At the HSE06 hybrid DFT level, Pt₂ScZn₃ (P6/mmm) shows a lowest zone-center optical phonon frequency (negative if imaginary) of 44.02 cm⁻¹. At the DFT (PBEsol) level, CoNiRuW (Pmmm) ((001) in-plane biaxial strain of +2%) shows a lowest zone-center optical phonon frequency (negative if imaginary) of 104.5 cm⁻¹. According to DFT (PBEsol), ordered Cd₀.₅Zn₀.₅S₀.₂₅Te₀.₇₅ (Pmm2) has a lowest zone-center optical phonon frequency (negative if imaginary) of 34.77 cm⁻¹. At the r2SCAN meta-GGA level, PtW₂ (I4/mcm) (in the W₂Co lattice) shows a lowest zone-center optical phonon frequency (negative if imaginary) of 93.29 cm⁻¹. At the HSE06 hybrid DFT level, ordered FrTlI₁.₅Br₀.₅ (Pm) (-1% uniaxial deformation along [001]) shows a lowest zone-center optical phonon frequency (negative if imaginary) of 11.62 cm⁻¹. According to PET-OMat-S (machine-learned potential), Ag₄Al (Cmmm) has a lowest zone-center optical phonon frequency (negative if imaginary) of 62.90 cm⁻¹. At the PET-MAD-S 1.6 (machine-learned potential) level, LaAgCuGa3 (P-6m2) shows a lowest zone-center optical phonon frequency (negative if imaginary) of 64.35 cm⁻¹. At the DFT (PBEsol) level, Ag₂AuMnS₄ (I4̄2m) shows a lowest zone-center optical phonon frequency (negative if imaginary) of -45.79 cm⁻¹. According to DFT (PBEsol), alpha-cristobalite SiO2 (P41212) has a lowest zone-center optical phonon frequency (negative if imaginary) of 36.97 cm⁻¹. At the MACE-MPA-0 (machine-learned potential) level, AuIrO₂ (P6₃/mmc) shows a lowest zone-center optical phonon frequency (negative if imaginary) of 37.35 cm⁻¹. At the DFT-LDA level, HgF (I4/mmm) shows a lowest zone-center optical phonon frequency (negative if imaginary) of 46.55 cm⁻¹. At the optB88-vdW level, Cd2SnGeP4 (I-4) shows a lowest zone-center optical phonon frequency (negative if imaginary) of 55.83 cm⁻¹. At the SevenNet-0 (machine-learned potential) level, ordered Mg₀.₄Cd₀.₄Zn₀.₂Se (Imm2) shows a lowest zone-center optical phonon frequency (negative if imaginary) of 38.94 cm⁻¹. According to PET-MAD-S 1.6 (machine-learned potential), CaFH₃K₂ (Immm) ((001) in-plane biaxial strain of +0.5%) has a lowest zone-center optical phonon frequency (negative if imaginary) of 59.61 cm⁻¹. At the DFT (PBEsol) level, YAu2Si2 (I4/mmm) (+6.75% shear strain between [110] and [001]) shows a lowest zone-center optical phonon frequency (negative if imaginary) of 52.43 cm⁻¹. According to GFN1-xTB (tight binding), In5GaP5As (P3m1) has a lowest zone-center optical phonon frequency (negative if imaginary) of 24.02 cm⁻¹. At the DFT (PBEsol) level, AsNaSn (P3m1) shows a lowest zone-center optical phonon frequency (negative if imaginary) of 95.54 cm⁻¹. At the DFT (PBEsol) level, F₆InNi (R3̄) (+3% uniaxial deformation along [0001]) (remark: doubtful) shows a lowest zone-center optical phonon frequency (negative if imaginary) of -96.03 cm⁻¹. At the r2SCAN+D3(BJ) level, SSiTe (R3̄m) ((0001) in-plane biaxial strain of +0.75%) shows a lowest zone-center optical phonon frequency (negative if imaginary) of 24.07 cm⁻¹. At the r2SCAN meta-GGA level, rutile (O₂Ti) (remark: doubtful) shows a lowest zone-center optical phonon frequency (negative if imaginary) of 76.77 cm⁻¹. According to HSE06 hybrid DFT, ordered Cd₀.₇₅Zn₀.₂₅Se₀.₇₅Te₀.₂₅ (Cm) (-1.5% uniaxial deformation along [100]) has a lowest zone-center optical phonon frequency (negative if imaginary) of 32.49 cm⁻¹. According to DFT (PBEsol), TiPdSn (F-43m) (on the lattice of HfPdSn) has a lowest zone-center optical phonon frequency (negative if imaginary) of 166.9 cm⁻¹. At the SevenNet-l3i5 (machine-learned potential) level, PtTe₂ (P3̄m1) shows a lowest zone-center optical phonon frequency (negative if imaginary) of 91.11 cm⁻¹. At the r2SCAN meta-GGA level, CaNi₂SrZn (Imm2) shows a lowest zone-center optical phonon frequency (negative if imaginary) of 92.93 cm⁻¹. According to DFT-LDA, half-Heusler CoSbV (at a pressure of 2.5 GPa) has a lowest zone-center optical phonon frequency (negative if imaginary) of 233.9 cm⁻¹. At the r2SCAN meta-GGA level, zinc-blende GaN (shear strain of +3% between the [110] and [001] directions) shows a lowest zone-center optical phonon frequency (negative if imaginary) of 536.2 cm⁻¹, a one-third of the trace of the high-frequency dielectric tensor of 5.517 and a direction-averaged n(0) of 2.349. Measurements on unstrained GaN (zinc blende, F-43m) find an electronic permittivity of 5.35 (single crystal, 300 K). Measurements on unstrained GaN (zincblende, F-43m) find a refractive index of 2.3 (at 1550 nm). At the PET-OMat-S (machine-learned potential) level, ordered SnTe₀.₇₅Se₀.₂₅ (C2) shows a lowest zone-center optical phonon frequency (negative if imaginary) of -49.03 cm⁻¹. According to HSE06 hybrid DFT, KHBr2 (R-3m) (-3.6% uniaxial strain along [1-100]) has a lowest zone-center optical phonon frequency (negative if imaginary) of 51.35 cm⁻¹. At the PET-OMat-S (machine-learned potential) level, CoCuGa₂ (I4̄m2) shows a lowest zone-center optical phonon frequency (negative if imaginary) of 108.3 cm⁻¹. At the PET-OMAD-S (machine-learned potential) level, CuIrSnZn (I4̄m2) shows a lowest zone-center optical phonon frequency (negative if imaginary) of 99.24 cm⁻¹. According to HSE06 hybrid DFT, CsNO₂ (C2) has a lowest zone-center optical phonon frequency (negative if imaginary) of 53.75 cm⁻¹. According to MACE-MPA-0 (machine-learned potential), AlGePt₆ (I4̄2m) has a lowest zone-center optical phonon frequency (negative if imaginary) of 33.32 cm⁻¹.